compound; space group; method; magnitude of the spin contribution to the nickel magnetic moment in the presence of SOC [μ_B]
Ni2UO2(PO4)2; C2/m; r2SCAN+U; 1.72